Crystal  Theory  Remark  Result
O vacancy holding one H in amorphous Sn-Zn oxide (Sn:Zn = 2:1)  HISS  a learned potential made the glass; not checked against measurements; leaves out levels buried in the valence band; some of its traps are shallow in r2SCAN, and may ionise in a larger cell  standard deviation across sites of the occupied Kohn–Sham defect state energy, in the -1 charge state 0.65 eV
a-In-Nb-O (In:Nb = 5:1) containing an H_i defect  HISS  a learned potential made the glass; not checked against measurements; leaves out levels buried in the valence band; some of its traps are shallow in r2SCAN, and may ionise in a larger cell  spread (standard deviation) across sites of the occupied Kohn–Sham defect state for a hydroxyl next to two trapped electrons, charge state -1 0.36 eV
an O vacancy in amorphous In-Si oxide (In:Si = 14:1)  HSE06 (relaxed in HSE06)  a learned potential made the glass; probably too shallow; leaves out levels buried in the valence band; some of its traps are shallow in r2SCAN, and may ionise in a larger cell  standard deviation across sites of the occupied Kohn–Sham defect state energy, in the 0 charge state 0.33 eV